Calculated properties

silanol-terminated α-quartz SiO₂(0001) slab (geminal SiOH: 9.7 nm⁻²), Cl atom (bonded to Si; one of 2 alike) of intact adsorbed SiCl2, at a coverage of 0.70/nm² by r2SCAN+rVV10 → bonded Cl–Si distance 2.15 Å, z − z(top heavy atom of the adsorbate-free surface) 1.8 Å